compound & symmetry & system & theory & remark & result \\
\hline
ordered Na0.5Li0.5Ta0.5Nb0.5O3 & C2 & under biaxial strain of +2% in the (100) plane & GLLB-SC & doubtful & harmonic average of the effective mass of holes over crystal directions 4.198 m_e \\
YLaAl2O6 & P21/c & - & HSE06@PBE & - & calculated band gap Eg 5.03 eV \\
B2 NiMn & - & - & DFT (PBEsol) & - & total magnetic moment per atom 2.16 μB per atom \\
hafnium disulphide & - & 2D form & DFT (PBEsol) & - & formation energy per atom -1.61 eV per atom \\
ordered Cd0.5Hg0.5S0.5Te0.5 & P2 & under biaxial strain of +1.5% in the (100) plane & DFT (PBE) & - & electron band mass 0.19 m_e \\
ordered In0.5Ga0.5As0.25Sb0.75 & Cm & under biaxial strain of +1.5% in the (001) plane & DFT (PBEsol) & - & longest center-to-vertex distance in the Ga coordination polyhedron 2.690 Å; ε⊥ (normal to the (001) plane) -1.317 % \\
Ni2Cu & I4/mmm & under biaxial strain of +2% in the (001) plane & DFT (PBEsol) & - & total magnetic moment per atom 0.30 μB per atom \\
AuAg2Bi2 & Cmce & under 1 GPa & PET-OMAD-S (machine-learned potential) & - & mean atomic volume 22.2 Å^3/atom \\
K3PS4 & I-42m & - & DFT (PBEsol) & doubtful: it includes the strain energy of another functional's geometry & formation energy per atom -0.89 eV per atom \\
Fe2PBr & R-3m & - & revTPSS & - & mean atomic volume 14.6 Å^3/atom \\
Hf3ZrO8 & P-42m & +2.4% biaxial strain in the (001) plane & DFT (PBE) & - & ε⊥ (normal to the (001) plane) -0.863 % \\
GeSc2Se2Te2 & I-4m2 & under biaxial strain of -0.8% in the (001) plane & DFT (r2SCAN) & - & calculated smallest direct gap 0.455 eV \\